Computed values

Calculations on an isolated slab with 8 metal-atom layers built from bulk ferroelectric Pca21 HfO₂ in the (101) orientation (polar axis c, at -3% biaxial strain, with 1 × (OH⁻ added on the positive face and H⁺ added on the negative face) per 34 Å² cell) with HSE06 on r2SCAN+rVV10 geometries (remark: not checked against measurements; rough, as the bare film leaves this phase) yield a total-energy change per pair of compensating surface charges, relative to the bare film, with H₂O consumed (negative if favored) of -2.213 eV.
With one-shot HSE06 on r2SCAN+rVV10 orbitals and geometries, we obtain for a free-standing (001) slab of tetragonal (P42/nmc) ZrO₂ with 2 cation layers (indexed on a 3.6 × 3.6 × 5.2 Å cell, with 2 H2O taken up on each face per 26 Å² cell) (remark: the same calculation in r2SCAN+rVV10 missed its lab check; the film left that phase as it relaxed, and what it became depends on the search) a mean H₂O uptake energy per molecule, relative to the adsorbate-free film (negative if downhill) of -0.988 eV.
Calculations on an isolated slab with 8 metal-atom layers built from bulk ferroelectric Pca21 Hf₀.₅Zr₀.₅O₂ in the (011) orientation (polar axis c, Hf and Zr in alternate planes, with 1 × (F⁻ added on the positive face and H⁺ added on the negative face) per 37 Å² cell) with r2SCAN on r2SCAN+rVV10 geometries (remark: not checked against measurements; rough, as the bare film leaves this phase) yield a total-energy change per pair of compensating surface charges, relative to the bare film, with HF consumed (negative if favored) of -1.667 eV.
Calculations on a free-standing wurtzite (P6_3mc) AlN(0001) slab with 4 cation layers (2×2 cell, with 1 × (N³⁻ added on the positive face and N³⁻ taken off on the negative face) per 33 Å² cell) with r2SCAN on r2SCAN+rVV10 geometries (remark: not checked against measurements; unsure, as the film's gap is nearly or fully closed in r2SCAN+rVV10; rough, as the bare film leaves this phase) yield a formation energy per surface charge pair, referenced to the bare film (negative values are favorable) of 4.559 eV.